Computed values

otherwise clean silicon (001)-(2×1) surface, reaction SiCl2* → SiCl* + Cl* (decomposition of an adsorbed fragment; the group's Cl moves to a surface Si atom that is two bonds from its site) bridging the two atoms of one dimer (Si and Si), A = 2.36 nm² per surface cell / transition-state theory on HSE06-D3(BJ)//r²SCAN+rVV10 (remark: r2SCAN+rVV10 missed its lab check on barriers; a state with two lone dangling bonds may have a lower, spin-polarized form) / log10 of the rate constant in s⁻¹ at 400 °C 7.1 / log10 of the rate constant in s⁻¹ at 600 °C 8.3 / log10 of the rate constant in s⁻¹ at 800 °C 9.1 / log10 of the rate constant in s⁻¹ at 1000 °C 9.7
otherwise H-terminated Si(001)-(2×1) with a top layer of Ge, reaction Cl* + H* → HCl(g) (recombinative desorption; both atoms leave one Ge atom) with both atoms from the first of two neighbouring top atoms that aren't dimerised (GeH-Cl and GeH-H), A = 2.36 nm² per surface cell / transition-state theory on rev-vdW-DF2//r²SCAN+rVV10 (remark: r2SCAN+rVV10 missed its lab check on barriers) / log10 of the rate constant in s⁻¹ at 400 °C 2.1 / log10 of the rate constant in s⁻¹ at 600 °C 4.8 / log10 of the rate constant in s⁻¹ at 800 °C 6.5 / log10 of the rate constant in s⁻¹ at 1000 °C 7.7